Computed values

## (11-20)-oriented Si3GeSn2 surface (No. 156), 4.1 Å film, hydrogen-capped
DFT (PBEsol) results
distance between the film's outermost nuclei other than H: 2.183 Å
shortest distance between two atoms other than H: 2.340 Å

## zinc-blende Si0.5Ge0.5
HSEsol results
calculated band gap: 1.1 eV
experiment: Si0.5Ge0.5 (alloy, amorphous): optical gap 1.43 eV (film, hydrogenated a-Si,Ge:H, about 50 at.% Ge, magnetron sputtered, Tauc plot)

## (1 0 0)-oriented RuWO4 surface (No. 65), 13.5 Å film
r2SCAN meta-GGA results
density of states within about 0.2 eV of the Fermi level: 0.547 states/eV per atom

## ordered Hf0.5Zr0.5I4 (No. 3)
r2SCAN meta-GGA results
remark: doubtful: it includes the strain energy of another functional's geometry
formation energy: -1.3 eV per atom

## (0 0 1)-oriented Si-I surface, 20.5 Å film, hydrogen-capped
DFT (PBE) results
electron affinity: 4.0 eV

## MoSeTe (No. 164), nanosheet, 3 layers
DFT-LDA results
remark: doubtful
ionization potential: 5.1 eV

## stannite-type SnCoCu2S4, neutral Sn_i, 32-atom cell, from the pure elements
DFT-LDA results
remark: doubtful: it includes the strain energy of another functional's geometry
formation energy: 1.3 eV

## Nb2Ta2AsP3 (No. 8)
LAK results
remark: doubtful: it includes the strain energy of another functional's geometry
energy of mixing from Nb4AsP3 and Ta4AsP3 in the Cm structure: -1.221 meV/atom

## SnNiAg2 (No. 31)
r2SCAN meta-GGA results
density of states within about 0.2 eV of the Fermi level: 0.431 states/eV per atom

## (0 1 0)-oriented ordered Cs0.2K0.8 surface (No. 12), 11.0 Å film
r2SCAN meta-GGA results
surface energy: 0.1 J/m²

## Hf2TiSe6 (C2/m), neutral Se vacancy (next to 1 Hf and 2 Ti), 27-atom cell
rev-vdW-DF2 results
density of states within about 0.4 eV of the Fermi level: 0.402 states/eV per atom

## (11-20)-oriented CdS surface (No. 194), 11.5 Å film
HSE06@PBE results
calculated band gap: 2.3 eV
experiment: bulk CdS (wurtzite, zincblende): band gap 2.42 eV (300 K, direct)

## (0 0 1)-oriented GaLuO3 surface (No. 12), 17.9 Å film
PBE+D3(BJ) results
remark: doubtful: it includes the strain energy of another functional's geometry
surface energy: 1.8 J/m²

## PtNiAl3 (P3m1), (11-20) surface, 8.3 Å film
DFT (PBEsol) results
remark: doubtful: it includes the strain energy of another functional's geometry
surface energy: 1.8 J/m²

## VTiZrN3 (No. 156), neutral Vac_N (next to 3 V and 3 Zr), 24-atom cell
TPSS results
density of states within about 0.4 eV of the Fermi level: 0.496 states/eV per atom

## ordered Hf0.6Ti0.4N (No. 12), C_N (site 1 of 3), 1 in 15
DFT (PBE) results
lattice constant a: 10.43 Å
lattice constant b: 3.153 Å
lattice constant c: 7.715 Å
mean distance from the doped site to its 6 nearest neighbours: 2.183 Å
change in volume per atom: 0.471 %

## MnPdGe, (10-10) film, about 10 Å thick, with Pt for the outermost Pd
DFT-LDA results
calculated band gap: 0.0 eV

## Sn4RuMg (No. 140)
DFT (PBEsol) results
remark: doubtful
density of states within about 0.4 eV of the Fermi level: 0.214 states/eV per atom

## IrPtSi2 (P21/m)
DFT (PBE) results
shortest distance between two atoms: 2.409 Å

## Co (Fm-3m), (110) surface, 5.0 Å film
r2SCAN meta-GGA results
net magnetic moment: 1.9 μB per atom

## NbTi3CN3 (No. 160), Mo_Ti (site 1 of 3), 1 in 12
MACE-MPA-0 (machine-learned potential) results
substitution energy: 2.9 eV

## ZnCdRh4O8 (F-43m), neutral O vacancy (next to 1 Cd and 3 Rh), 28-atom cell, from the pure elements
SevenNet-0 (machine-learned potential) results
formation energy: 2.6 eV

## 2H-SiC (P63mc), neutral C vacancy, 36-atom cell
r2SCAN meta-GGA results
calculated widest gap near the Fermi level: 1.167 eV
calculated gap between filled and empty levels: 0.000 eV
experiment: undoped SiC (2H, P63mc): band gap 3.2 eV

## IrCo (R-3m), neutral Co vacancy, under -1.5% of biaxial strain in the (0001) plane ({111} on the underlying cubic axes), 32-atom cell
DFT (PBE) results
remark: not the ground state
mean outward shift of the defect site's first shell of neighbours: -0.009 Å
largest shift of a host atom: 0.018 Å